With HSE06, we obtain for a Ti dopant on an Al site paired with an Y dopant on an Al site in wurtzite aluminium nitride (charge 0, spin 1/2, about Cs symmetry, nucleus: Al with 4 N at 1.87 to 1.91 Å, 2.95 Å from the atom with the most spin, mean of 2 alike) (remark: the isotropic part lacks core polarization) an isotropic hyperfine parameter a for ²⁷Al of 2.80 MHz and a b(²⁷Al) = (A∥ − A_iso)/2 of 0.59 MHz.
Calculations on a Mg dopant on an Al site paired with a Mg dopant on an Al site in alpha-aluminum(III) oxide [R-3c] (charge -1, spin 1/2, about C1 symmetry, nucleus: Al with 6 O at 1.83 to 1.95 Å, 1.95 Å from the atom with the most spin) with HSE06 (remark: the isotropic part lacks core polarization) yield an isotropic hyperfine parameter a for ²⁷Al of -13.9 MHz and a b(²⁷Al) = (A∥ − A_iso)/2 of 0.95 MHz.